Simulation summary

iridium (111)/Sr-ended strontium stannate (010) interface | r2SCAN+rVV10 with HSE06 band edges | n-SBH: 1.17 eV
P63/mmc NiSb(10-11) on P63/mmc Sr(0001) | r2SCAN+rVV10 | work of separation W_sep: 2.14 J/m2 | minimum distance across the interface d_min: 2.77 angstrom | work function of NiSb minus that of Sr: 1.63 eV
P-3m1 SrMg2Sb2 (10-11)/Pmn21 Te2SO7 (010) interface | r2SCAN+rVV10 with HSE06 band edges | Ev(SrMg2Sb2) - Ev(Te2SO7): 4.52 eV | Ec(SrMg2Sb2) - Ec(Te2SO7): 0.987 eV
I4/mmm In(110) on I4/mcm Nb5Si3(100), fit 2 | r2SCAN+rVV10 | work of separation W_sep: 2.67 J/m2 | minimum distance across the interface d_min: 2.72 angstrom | work function of In minus that of Nb5Si3: 0.0776 eV
P63/mmc Cd(0001) on Pnma MoGe2(100) | r2SCAN+rVV10 | work of separation W_sep: 1.74 J/m2 | minimum distance across the interface d_min: 2.80 angstrom | work function of Cd minus that of MoGe2: -0.987 eV
I41/amd Sn(110) on Fm-3m ZrC(100), fit 2 | r2SCAN+rVV10 | work of separation W_sep: 1.56 J/m2 | minimum distance across the interface d_min: 2.27 angstrom | work function of Sn minus that of ZrC: 0.345 eV
Pm-3m potassium tantalate (100)/Fd-3m silicon (110) interface, coincidence cell 2 | r2SCAN+rVV10 with HSE06 band edges | Ev(KTaO3) - Ev(Si): -2.87 eV | Ec(KTaO3) - Ec(Si): -0.553 eV
Pm-3m FeCo (110)/P4/nmm SrTiN2 (001) | r2SCAN+rVV10 (remark: this method failed a lab check: work of separation) | work of separation W_sep: 1.21 J/m2